HSE06@PBE run on Y2C2N4O in C2/c, biaxially strained by +1% in the (001) plane, cell otherwise fixed finished: computed smallest direct gap = 4.976 eV
PET-OMat-S (machine-learned potential) run on HgPSe2 in R-3m finished: Hill shear modulus = 13.63 GPa, Hill Young's modulus EH = 37.92 GPa, elastic modulus C11 = 96.18 GPa, elastic modulus C12 = 38.94 GPa, elastic modulus C13 = 43.96 GPa, elastic modulus C33 = 78.38 GPa
LDA run on Nb2WMoS8 in P3m1 (remark: doubtful: it includes the strain energy of another functional's geometry) finished: heat of formation = -1.13 eV atom⁻¹
GW (G₀W₀@PBE) run on silver aluminium oxide in R3m finished: computed smallest direct gap = 2.770 eV
PBEsol run on ZrMoN2 in P-6m2, +1% (0001) biaxial strain finished: lattice strain Δd/d0 of the (0001) planes = -1.034 %
SevenNet-l3i5 (machine-learned potential) run on NbMo7N8 in P3m1, under uniaxial strain of -1% in the [0001] direction finished: strain-induced change in total energy = 1.348 meV per atom, uniaxial stress (tension positive) = -4.061 GPa
PBE run on Ba2TiPbO6 in Amm2, +0.75% (001) biaxial strain finished: strain-induced change in total energy = 1.092 meV per atom, avg. in-plane stress (+ = tension) = 1.642 GPa
PBEsol run on CsLiNb2S6 in R32 finished: volume per atom = 21.2 Å^3/atom
MACE-MPA-0 (machine-learned potential) run on CaPbSn2O6 in P4/mmm finished: volume per atom = 13.7 Å^3/atom
MACE-MPA-0 (machine-learned potential) run on WMo2GeSi5 in Cm, under uniaxial strain of -1.2% in the [010] direction finished: volume per atom = 13.7 Å^3/atom
r2SCAN+rVV10 run on anatase TiO2 in I41/amd, -3% biaxial strain in the (110) plane, other dimensions held finished: electron effective mass = 0.56 mₑ [expt.: unstrained TiO2 (anatase, I41/amd): electron mass 1 m_e (single crystal)]
PBE+D4 run on SbAl2PAs2 in Cm (remark: doubtful: it includes the strain energy of another functional's geometry) finished: heat of formation = -0.09 eV atom⁻¹
GFN1-xTB (tight binding) run on SnCSi14 in P-42m finished: elastic modulus C44 = 57.84 GPa
LDA run on CuV2Se4 in Fd-3m (remark: not the ground state) finished: mass density = 6.144 g/cm^3, mean distance to the closest neighbouring atom = 2.342 Å, lattice constant a = 10.13 Å, V-site bond length averaged over the 6 nearest neighbours = 2.481 Å
EAM (force field) run on B2 nickel monoaluminide in Pm-3m, +0.75% (001) biaxial strain (remark: without LO-TO splitting) finished: highest Γ-point phonon frequency = 322 1/cm
PET-OMAD-S (machine-learned potential) run on GeSc2Te4 in Cmme finished: heat of formation = -0.81 eV atom⁻¹
PBE run on Sr2PtTeO6 in I4/m, -0.75% (100) biaxial strain finished: c-axis length = 8.308 Å, mass density = 7.151 g/cm^3, mean distance to the closest neighbouring atom = 2.178 Å, shortest bond length from Pt to its first coordination sphere = 2.065 Å, maximum distance from Pt to its first-shell neighbors = 2.074 Å, lattice strain Δd/d0 of the (100) planes = 0.830 %
r2SCAN run on SnSi3 in P2/m finished: lattice constant a = 5.729 Å, lattice parameter b = 4.035 Å, c-axis length = 8.060 Å, mass density = 3.618 g/cm^3, mean distance to the closest neighbouring atom = 2.419 Å, conventional unit-cell parameter β = 90.23 degrees
SevenNet-0 (machine-learned potential) run on rubidium tetrachlorocuprate(II) in Cmce, +2% (001) biaxial strain finished: strain-induced change in total energy = 2.067 meV per atom, avg. in-plane stress (+ = tension) = 0.539 GPa
SCAN run on Ge3Si in P3m1 finished: volume per atom = 22.0 Å^3/atom
r2SCAN run on In3Al2P2As3 in R3m, at the lattice parameters of In3Ga2P2As3 finished: mean distance to the closest neighbouring atom = 2.492 Å, Al-site bond length averaged over the 4 nearest neighbours = 2.484 Å
PBE run on hcp Sc in P63/mmc finished: average DOS within approximately ±0.2 eV of the Fermi level = 2.012 states/eV per atom, isotropically averaged Drude plasma energy = 3.771 eV, free-carrier plasma energy in the ab plane = 3.082 eV, intraband plasma frequency ωp (E ∥ c) = 4.866 eV, bulk resistivity × MFP, directional mean = 9.037 10⁻¹⁶ Ω m², basal-plane ρλ = 14.17 10⁻¹⁶ Ω m²
GW (G₀W₀@PBE) run on CaCd2As2 in P-3m1 finished: computed band-gap energy = 0.81 eV
PBE run on CdHg3S3Se in Amm2 finished: heat of formation = -0.28 eV atom⁻¹
PBE run on KYS2 in R-3m, P = 1 GPa (remark: without LO-TO splitting) finished: highest Γ-point phonon frequency = 270 1/cm
PBE+D3(BJ) run on Ge2S3Se in P3m1 finished: heat of formation = -0.28 eV atom⁻¹
MACE-MPA-0 (machine-learned potential) run on Sc4InN5 in R-3m, +1% (0001) biaxial strain finished: strain-induced change in total energy = 3.278 meV per atom, avg. in-plane stress (+ = tension) = 4.377 GPa
PBEsol run on SnSiC2 in P3m1 finished: B0 = 169 GPa
optB88-vdW run on orthorhombic MnNiGe in Pnma, under uniaxial strain of +3.6% in the [010] direction finished: average DOS within approximately ±0.4 eV of the Fermi level = 0.567 states/eV per atom, spin polarization near EF = -35.20 %, max. atomic spin moment ms = 2.969 μ_B
PBE run on calcium difluoride in P42/mnm, +2.4% (001) biaxial strain finished: lattice strain Δd/d0 of the (001) planes = -1.588 %
r2SCAN run on HfTaC2 in P4/mmm finished: volume per atom = 11.7 Å^3/atom
PBEsol run on Al2PAs in R3m, under uniaxial strain of -1.5% in the [1-100] direction finished: computed smallest direct gap = 2.057 eV